Computed values

- rutile GeO2:Hf (P42/mnm) with Hf_Ge on 4.17% of Ge sites, 1.5×10²¹ cm⁻³, periodic array of neutral dopants, at the undoped r2SCAN lattice, no spin-orbit coupling: r2SCAN (remark: not checked against measurements) mean energy of the Hf d level in the conduction band (above the valence band edge) 4.81 eV, bottom of the Hf d level in the conduction band (above the valence band edge) 4.52 eV, top of the Hf d level in the conduction band (above the valence band edge) 4.93 eV, filling of the Hf d level in the conduction band 0.0 %, share on Hf of the Hf d level in the conduction band 50 %
- InGaZnO4 (R3m) with Hf on 4% of the Zn sites (4.9×10²⁰ cm⁻³), crystal with Ga and Zn in separate layers, periodic array of neutral dopants, at the undoped r2SCAN lattice, no spin-orbit coupling: LAK on r²SCAN geometries (remark: not checked against measurements) mean energy of the Hf d level in the conduction band (above the valence band edge) 5.37 eV, bottom of the Hf d level in the conduction band (above the valence band edge) 5.24 eV, top of the Hf d level in the conduction band (above the valence band edge) 5.45 eV, filling of the Hf d level in the conduction band 0.0 %, share on Hf of the Hf d level in the conduction band 42 %